RPBE at r²SCAN's lattice run on zinc-blende ZnS in F-43m, interstitial H next to interstitial H, charge 0, D2d symmetry finished: bond length H-H (at the defect, 64-site cell, one k-point) = 0.747 Å